At the PET-OMAD-S+D3(BJ) (machine-learned potential) level, Al2SeS in R3m (R3m ordered phase, 0% dissimilar pairs) shows a relative energy vs. the R3m ordering with 33% heteroatomic pairs of -0.557 meV per atom. According to DFT (LDA), BiSbSe3 in P2/m (remark: doubtful: it includes the strain energy of another functional's geometry) has a relative energy vs. the R3m ordering with 33% heteroatomic pairs of -2.141 meV per atom.